## rhombohedral AlGa2InSb4 (space group #160), ε_biax = -3% in the (0001) plane
DFT-PBEsol results
strain-induced change in total energy: 19.41 meV per atom
average of the two in-plane principal stresses (tension taken as positive): -3.530 GPa

## rhombohedral GdO2Y (space group #160)
r²SCAN+rVV10 results
theoretical bandgap energy: 0.0 eV

## monoclinic GeN4Si2 (space group #9), uniaxially strained by -0.8% along [010]
PET-MAD-S 1.6+D3(BJ) (machine-learned potential) results
strain-induced change in total energy: 0.767 meV per atom
axial stress under uniaxial loading (tensile positive): -3.012 GPa

## hexagonal CdSe
PBE+D3 results
theoretical direct band gap: 0.618 eV
experiment: band gap = 1.7 eV (hexagonal)